amorphous GaZnO_x (Ga/Zn = 2/1), O atom (bonded to 2 Ga and 1 Zn; 3.58 Å from the defect) at an O vacancy (charge +2; the missing O was bonded to 2 Ga and 1 Zn; nearest metals Zn at 2.6 Å, Zn at 3.0 Å, Ga at 3.1 Å, Ga at 3.2 Å and Ga at 3.6 Å) by LAK on r2SCAN geometries (remark: such values missed their lab check; a learned potential made the glass) => ¹⁷O C_Q 5.22 MHz
monoclinic HfO<sub>2</sub>(-111) ALD starting surface with 2.3 terminal hydroxyls and 2.3 bridging hydroxyls (OH) per nm², reaction O-H* + VCl4 → O-VCl3* + HCl (first ligand exchange), 1.31 nm² cell by r2SCAN+rVV10 (remark: this method missed its lab check on barriers; a higher saddle may lie on the way; a lower path may exist; no saddle was found; other bonds change too) => activation barrier from the start of the path 2.17 eV
bare Ru(0001) surface, band of the C-C stretch of CH bonded to two C and Ru (mixed with the bend of CH bonded to two C and Ru; the 5th highest in wavenumber of 5 such; one mode per cell) at the reacting site after the step RuCp2 → Ru(C5H5)* + C5H5*, 1.0 nm² cell by rev-vdW-DF2 (remark: such values missed their lab check in r2SCAN+rVV10; the product may have lower forms) => harmonic vibrational wavenumber ν̃ 913 cm⁻¹
A-lanthanum oxide, Si–O complex (Si<sub>La</sub>–O<sub>i</sub>), charge 0, spin 1/2, about C1 symmetry, nucleus: O with 1 Si at 1.66 Å and 3 La at 2.63 to 2.79 Å, 4.63 Å from the atom with the most spin by HSE (remark: this charge is never the stable one) => isotropic ¹⁷O HFCC -2.76 MHz, axial component of the ¹⁷O hyperfine tensor, (A∥ − A<sub>iso</sub>)/2 -3.16 MHz, nuclear quadrupole coupling constant of ¹⁷O -3.28 MHz, EFG asymmetry (V<sub>xx</sub> − V<sub>yy</sub>)/V<sub>zz</sub> 0.29, net spin within the atom's Voronoi cell 0.017 electrons, local p-channel spin population (PAW-sphere projection) 0.015 electrons